When Al6WO12 (R-3) is calculated with r2SCAN meta-GGA, the mean atomic volume is 9.1 Å³ per atom. When Ge2MoO6 (C2/c) is calculated with r²SCAN+U+rVV10 (remark: the magnetic order is undecided), the maximum local moment m$_{max}$ is 1.07 Bohr magnetons, the saturation magnetisation μ_0M_s is 0.20 T and the magnetic energy difference ΔE = E$_{other}$ − E$_{FM}$ (lowest-energy other order) is 0.0 meV per magnetic atom. We ran HSE06, on the structure from r²SCAN+rVV10, of the electrons alone, at long wavelengths on La4O4Se3 (Amm2) and found that its HSE06 refractive index is 2.585 and its HSE06-calculated refractive-index anisotropy Δn is 1.003. When monoclinic Cd$_2$Ge$_2$As$_3$P (#5) is calculated with DD-r²SCANH with spin-orbit coupling, the bandgap difference (lowest direct − fundamental, DD-r2SCANH) is 0.00 eV. We ran phonons at Γ and the response to a field (r²SCAN) on monoclinic Na$_2$GeSe$_3$ (#14) and found that its static dielectric constant used in AMSET is 9.3 and its effective polar phonon energy is 19 meV. We ran the Boltzmann equation for a metal (on r²SCAN's electron-phonon coupling, with PBEsol's spin-orbit correction) on hexagonal Zr$_2$BSb (#194) (spin-orbit: if heavy) and found that its phonon contribution to the electrical resistivity at 300 K at the r2SCAN level, with any spin-orbit coupling (SOC) correction included is 25.98 micro-ohm cm, its r2SCAN electron-phonon resistivity at 300 K in the lowest-resistivity direction, including any SOC correction is 23.33 micro-ohm cm, its ρ$_{max}$/ρ$_{min}$ over directions (r2SCAN, SOC-corrected where applicable) is 1.18, its electron MFP at 300 K (r²SCAN, incl. SOC correction if any) is 6.2 nm, its electron mean free time in the Drude model at 300 K is 10.0 fs and its r2SCAN square-wire resistivity ρ (w = 8 nm, T = 300 K, any SOC correction included) is 33.2 micro-ohm cm. When the (110) surface plane of orthorhombic YMoB$_4$ (#55) is calculated with r²SCAN+rVV10, the surface energy γ is 3.02 J/m2. We ran r2SCAN meta-GGA on trigonal Dy$_2$ZrN$_3$ (#164) and found that its theoretical density is 9.35 g/cc, its decomposition energy (negative if stable) is 4 meV per atom and its N(E$_F$) is 0.18 per eV per atom.